| compound | symmetry | case | method | remark | result | experimental value |
|---|---|---|---|---|---|---|
| BaO4S | I41/amd, tetragonal | - | HSE06+BSE | - | binding energy of the first direct exciton 1.083 eV; RI at 589 nm (incl. excitons) 1.714 | BaO4S (barite, Pnma): refractive index = 1.637 (single crystal, at 589 nm) |
| BaCa2SrTe6Zn2 | Amm2, orthorhombic | - | PET-OMAD-S (machine-learned potential) | - | formation energy per atom -1.2 eV/atom | - |
| 3R delafossite CuO2Y | - | uniaxial [11-20] strain of -1% | r2SCAN+D3(BJ) | - | static k value 10 | - |
| AlO6PbSnTi | Pm, monoclinic | - | HSE06 hybrid DFT | doubtful: it includes the strain energy of another functional's geometry | PbTi2SnO6–PbAl2SnO6 mixing energy (Amm2 endmembers as reference) 84.80 meV per atom | - |